Formula & Case & Functional & Remark & Nuclear quadrupole coupling constant C_Q of ¹⁷O [MHz] & Quadrupolar asymmetry parameter η$_{Q}$ \\
\hline
a-InGaZnO$_{4}$ (cooling rate 270 K/ps) & O atom (bonded to 2 Ga and 1 Zn; 3.09 Å from the defect) at interstitial H (charge -1; as H on metal; nearest metals Ga at 1.5 Å, Zn at 2.5 Å, In at 2.6 Å, Zn at 2.9 Å and In at 3.3 Å) & r2SCAN & such values missed their lab check; a learned potential made the glass; usually not the lowest form at this charge & 5.60 & 0.71 \\